Calculated properties

At the DFT-HSE06 level, Re on Se's site in free-standing monolayer 2H-WSe2 (remark: a hybrid suits the metal reservoir poorly; a lower bound, as the guest's own compounds aren't counted; not checked against measurements) shows a formation enthalpy of the neutral defect, ΔHf(q = 0), W-rich, Re chemical potential set by hcp Re of 4.76 eV and a formation enthalpy of the neutral defect, ΔHf(q = 0), Se-rich, Re chemical potential set by hcp Re of 5.74 eV.
At the DFT-HSE06 level, nitrogen occupying one sulfur site in a single layer of 2H-MoS2 in vacuum with both in-plane lattice constants reduced by 2% (remark: a lower bound, as the guest's own compounds aren't counted; not checked against measurements) shows an E_form of the neutral defect, Mo-rich, N reference: N2 gas of 0.68 eV and an E_form of the neutral defect, S-rich, N reference: N2 gas of 2.12 eV.
According to DFT-HSE06, in-plane Cl_S + V_S pair in a suspended 2H-WS2 monolayer (remark: a lower bound, as the guest's own compounds aren't counted; not checked against measurements) has an E_form of the neutral defect, W-rich, Cl reference: Cl2 gas of 1.59 eV and an E_form of the neutral defect, S-rich, Cl reference: Cl2 gas of 4.33 eV.